At the HSE03 level, CaMgPH [R-3m] (+2% equibiaxial strain in (11-20), other strain components zero) (remark: without LO-TO splitting) shows a highest optical phonon frequency at Γ of 1142 cm⁻¹.
According to rVV10, W3MoSe4Te4 [Pmm2] (remark: without LO-TO splitting) has a highest optical phonon frequency at Γ of 293 cm⁻¹.
At the optB88-vdW level, niobium nitride [Pm-3m] (same cell size and shape as NbO) (remark: without LO-TO splitting) shows a highest optical phonon frequency at Γ of 515 cm⁻¹.
According to HSE06 hybrid DFT, NiAu2CuSn2 [Immm] (at 16 GPa) (remark: without LO-TO splitting) has a highest optical phonon frequency at Γ of 233 cm⁻¹.